Crystal & Space group & Theory & ρ_calc [g cm⁻³] & Mean nearest-neighbor separation [Å] & a [Å] & Average distance between Pd and its 4 nearest neighbours [Å] \\
\hline
BaPd3O4 & Pm-3n & DFT (r2SCAN) & 8.099 & 2.172 & 5.976 & 2.113 \\